Calculated properties

Task: estimate the DFT-r2SCAN result for ScCo3Al2 (P-3m1).
Answer: largest spin moment within a sphere 0.76 μB

Q: What does DFT-r2SCAN give for LaNi2P2 (P4/nmm, tetragonal)?
A: The mean interband ε2 from 800 to 2500 nm is 30.

Task: estimate the DFT-r2SCAN result for Cm3SiS6Cl (P2_1, monoclinic).
Answer: net moment 0.00 μB per formula unit

Task: estimate the DFT-HSE06 result for Cu2MgO4 (I4_1/amd, tetragonal).
Answer: theoretical band gap 2.47 eV

Q: What does DFT-r2SCAN give for Mg4TiTa3N8 (R-3m, rhombohedral)?
A: The reflectance (450 nm) is 27 %, the reflectance (550 nm) is 13 %, the reflectance (633 nm) is 10 % and the reflectance (650 nm) is 21 %.

Task: estimate the r2SCAN+SOC result for CoPd6Cu5 (Immm).
Answer: orbital moments (spins along a, Co) 0.059 μB and orbital moments (spins along b, Co) 0.058 μB

Q: What does DFT-r2SCAN give for LaTcNiSi2 (I-4m2, tetragonal)?
A: The electrons per atom (filled shells, Ni 3d) is 8.8, the band centre from the Fermi level (filled shells, Ni 3d) is -2.34 eV, the electrons per atom (filled shells, Si 3p) is 2.9 and the band centre from the Fermi level (filled shells, Si 3p) is -3.31 eV.

Task: estimate the DFT-r2SCAN result for Ba3CaSn2O6 (P-3m1, trigonal).
Answer: electron effective mass 0.63 electron masses

Task: estimate the r2SCAN+rVV10 result for Cs2Ce2PaS6 (C2/m).
Answer: electrons per atom (filled shells, Cs 5p) 6.0, band centre from the valence band top (filled shells, Cs 5p) -9.74 eV, electrons per atom (filled shells, Ce 5d) 1.7, electrons per atom (filled shells, Ce 4f) 1.2, band centre from the valence band top (filled shells, Ce 4f) -0.58 eV and electrons per atom (filled shells, Pa 6d) 2.3

Q: What does DFT-r2SCAN give for Ti2PtGe2 (C2/m, monoclinic)?
A: The permittivity at 633 nm (ε1) is 1.2 and the permittivity at 633 nm (ε2) is 22.

Q: What does DFT-r2SCAN give for Y4PtAl (F-43m)?
A: The volume is 26.3 Å³ per atom.

Q: What does DFT-r2SCAN give for Bi6Ti3WO18 (P1, triclinic)?
A: The bulk over shear modulus is 1.41, the longitudinal sound speed is 4.09 km/s, the transverse sound speed is 2.47 km/s, the mean sound speed is 2.73 km/s, the Debye temperature is 344 K and the minimum lattice thermal conductivity is 0.90 W/(m K).